First-principles data

crystal  space group  theory  remark  result
trigonal LN  -  r²SCAN  -  Nb 4d orbital occupancy per atom 2.5; occupied Nb 4d band center relative to the valence band maximum -3.25 eV; O 2p orbital occupancy per atom 4.9; occupied O 2p band center relative to the valence band maximum -1.82 eV
monoclinic Ba₃Au₄Sb₄  C2/m  r2SCAN+rVV10  -  Ba 5d PDOS at E_F (states/eV/Ba atom) 0.30; Au 5d PDOS at E_F (states/eV/Au atom) 0.035; Sb 5s PDOS at E_F (states/eV/Sb atom) 0.020; Sb 5p PDOS at E_F (states/eV/Sb atom) 0.11
K3Br2Cl  P-3m1  r2SCAN+rVV10  -  theoretical bandgap energy 5.1 eV
monoclinic Ag₂Rh₂TiS₆  C2/m  r²SCAN  elastically unstable  stiffness matrix element C44 -15.9 GPa; stiffness matrix element C55 7.4 GPa; stiffness matrix element C66 28.6 GPa; stiffness matrix element C15 -7.6 GPa; stiffness matrix element C25 -9.1 GPa; stiffness matrix element C35 -18.1 GPa
monoclinic SrAg₂MnBr₈  P2/m  HSE06  -  theoretical band gap in one spin channel 4.19 eV
orthorhombic Ta₆VRu₅  Cmmm  r²SCAN  -  stiffness matrix element C44 89.4 GPa; stiffness matrix element C55 92.7 GPa; stiffness matrix element C66 108 GPa
Na5IO4Cl2  Amm2  r²SCAN  -  energy separation between the two highest valence bands 0.25 eV
tetragonal Ti₅Fe₄Ir  P4/mmm  r²SCAN  -  Re ε_r at 633 nm wavelength 3.9; dielectric loss factor ε″ at 633 nm wavelength 22
monoclinic Sc₂Zr₄In₃C₃  C2/c  r²SCAN  -  plasma energy ħω_p 3.53 eV; square root of the mean-square Fermi velocity 4.34 ×10⁵ m/s; interconnect figure of merit ρλ 18.7 ×10⁻¹⁶ Ω m²; minimum plasma energy ħω_p 1.41 eV; maximum plasma frequency 4.23 eV; product of bulk resistivity and mean free path (ρ_0λ) along the optimal axis 13.4 ×10⁻¹⁶ Ω m²
orthorhombic Sr₂Cu₂O₅  Ima2  r²SCAN  -  modulus of rigidity (G) 36.9 GPa; Young modulus 99.2 GPa; Poisson ratio 0.34; crystallographic density D_x 5.43 g/cm^3; bulk modulus under hydrostatic loading 105 GPa; universal anisotropy index (5G_V/G_R + K_V/K_R − 6) 2.3
tetragonal CsRbReO₄  I-4  r2SCAN+rVV10 shifted to the HSE06 gap  -  theoretical blueshift of the absorption onset from the bandgap 0.01 eV; photon energy hν at the 10 per micron onset of direct absorption 5.58 eV; α_direct at λ = 589 nm 0.00 per μm; photovoltaic efficiency limit of a 0.5 μm film from direct optical transitions 6.7 %
tetragonal PaTc₂Al  P4/mmm  r²SCAN  -  average volume per atom 17 A^3/atom
tetragonal Sr₄Tc₃O₁₀  I4/mmm  r²SCAN  -  average volume per atom 13 A^3/atom
monoclinic La₈Zn₂Al  C2/m  r²SCAN  -  nearest-neighbour La–Zn distance 3.16 angstrom; nearest-neighbour La–Al distance 3.22 angstrom
orthorhombic LaCoGa₄  Cmcm  r²SCAN  -  unscreened free-electron (Drude) plasma energy 4.25 eV; lowest principal unscreened plasma frequency 2.70 eV; energy of the lowest plasmon mode 14.19 eV; Q_LSP (−ε′/ε″) at 633 nm 0.07; solar absorptivity of the opaque material 37 %; visible light transmittance of a 10 nm film 18 %
triclinic C₇H₁₁Cl₃O  P-1  HSE06  -  theoretical bandgap energy 5.0 eV
monoclinic RbWO(P₂O₇)  P2₁/c  r2SCAN+U  -  effective density of states in the valence band at 300 K 4.5e+20 cm⁻³; energy offset ΔE to the next same-spin valence band 0.00 eV; splitting between the highest spin-up and highest spin-down valence states 1.91 eV
tetragonal MgTiNi₂Bi₂  I-42d  r2SCAN shifted to the HSE06 gap+SOC  -  long-wavelength refractive index 5.07; ion-clamped dielectric constant 25.7; index of refraction at 589 nm 4.11; long-wavelength birefringence 0.029; optical birefringence at 589 nm 0.170; photon energy hν at the 1 per micron onset of direct absorption 0.71 eV
monoclinic K₂NaHoCl₆  P2₁/c  r2SCAN+rVV10  -  average K Bader charge 0.87 e; average Na Bader charge 0.88 e; average Ho Bader charge 2.12 e; average Cl Bader charge -0.79 e
monoclinic Tl₂VI₄Br₂  C2/m  r2SCAN+U+rVV10  -  Tl 6s orbital occupancy per atom 2.0; occupied Tl 6s band center relative to the valence band maximum -4.10 eV; Tl 6p orbital occupancy per atom 0.9; V 3d orbital occupancy per atom 3.5; occupied V 3d band center relative to the valence band maximum -2.28 eV; I 5p orbital occupancy per atom 5.2
rhombohedral Ta₂V₃Ge  R-3m  r²SCAN  -  V–V nearest-neighbor distance 2.48 angstrom; nearest-neighbour V–Ge distance 2.55 angstrom; nearest-neighbour Ta–Ge distance 2.91 angstrom
monoclinic ordered Rb₀.₅Li₀.₅F  C2/c  r²SCAN  -  EFG tensor eigenvalue V_zz for Rb 3.81 ×10²¹ V/m²; quadrupole asymmetry parameter for rubidium 0.90; absolute value of the nuclear quadrupole coupling constant of rubidium 12.3 MHz; highest NQR transition frequency for Rb 6.92 MHz; EFG tensor eigenvalue V_zz for Li 0.09 ×10²¹ V/m²; quadrupole asymmetry parameter for lithium 0.60
monoclinic Ni₃Rh₃Ir₂  C2/m  r²SCAN  -  bulk modulus K 265 GPa
orthorhombic Al₂MoO₄(SeO₃)₂  Pnma  r²SCAN  -  O 2p orbital occupancy per atom 4.9; occupied O 2p band center relative to the valence band maximum -2.70 eV